Calculated properties

Task: estimate the r²SCAN+rVV10 result for Pd2YSi2 (I4/mmm).
Answer: bulk elastic modulus 146 GPa

Q: What does r²SCAN give for Pd4Ge (P-1)?
A: The total magnetic moment per atom is 0.00 μB per atom.